TASK run on monoclinic ordered CaMg0.5Hg1.5O3 in C2/m finished: hole effective mass (harmonic mean over directions) = 1.361 m_e
HISS run on (110) tetragonal WCrB2 surface in I4_1md, 5.3 Å film finished: calculated band gap = 0.00 eV
PBEsol run on triclinic TiAlBrCl5 in P1 finished: average DOS within approximately ±0.4 eV of the Fermi level = 0.443 states/eV per atom, spin polarisation near the Fermi level = 93.77 %, largest local magnetic moment (spin contribution) = 0.813 Bohr magnetons
rev-vdW-DF2 run on tetragonal TiW2 in I4/mmm finished: calculated band gap = 0.00 eV
r2SCAN run on FeIrO4 in I41md, Mn substituting for Fe, 1 in 4 finished: spin polarisation near the Fermi level = 10.25 %, largest local magnetic moment (spin contribution) = 3.780 Bohr magnetons
r2SCAN run on tetragonal Ba5Sr4 in I4/mmm, H_i^0 defect, 27-atom cell finished: largest host-atom relaxation distance = 0.249 angstrom
PBEsol run on In2Ga2P3As in Pm, Ge substituting for In (site 1 of 4), 1 in 8 finished: calculated energy gap between occupied and unoccupied states = 0.000 eV
MACE-MPA-0 (machine-learned potential) run on Pd4NiCuSn2 in Pmmm, Ag substituting for Ni, 1 in 4 finished: ΔE_sub = 0.44 eV
HSE06 run on (100) orthorhombic ruthenium monoboride surface in Immm, 7.2 Å film finished: calculated band gap = 0.00 eV
HSE06 run on orthorhombic Mg2ZnO3 in Ama2 finished: calculated band gap = 3.66 eV
HSE06 run on La2PdO2 in I4/mmm, (100) surface, 7.9 Å film finished: CBM depth below vacuum = 2.24 eV
r2SCAN run on Zr5MnSb2 in I4/mcm finished: average DOS within approximately ±0.4 eV of the Fermi level = 0.801 states/eV per atom, spin polarisation near the Fermi level = 27.41 %, largest local magnetic moment (spin contribution) = 3.149 Bohr magnetons